DFT results

## In_Si defect near the interface between amorphous SiO₂ and the amorphous InGaZnO₄ beneath it, interface 2, depth 0.9 Å into a-SiO₂, 4 oxygen neighbors
DFT-HSE06 results
remark: one site in one model; includes a wider rearrangement of the stack; this method missed its lab check; includes rebonding
Franck–Condon (vertical) transition level from charge 0 to -1, above E_v of a-InGaZnO₄: 3.09 eV
relaxation energy after the vertical transition from charge 0 to -1: 2.29 eV
configuration coordinate displacement ΔQ for the 0/-1 transition: 22.7 amu^½ Å

## N on O's site near the interface of amorphous Al2O3 on amorphous InGaZnO4, 5.2 Å into the amorphous Al2O3 from interface 2, at a site bonded to 3 Al
DFT-HSE06 results
remark: one site in one model; a metastable level; includes a wider rearrangement of the stack; not converged with the cell's size; an unsure charge correction; this method missed its lab check; includes rebonding
Franck–Condon (vertical) transition level from charge +2 to +3, above E_v of a-InGaZnO₄: 0.00 eV
relaxation energy after the vertical transition from charge +2 to +3: 1.80 eV
configuration coordinate displacement ΔQ for the +3/+2 transition: 20.3 amu^½ Å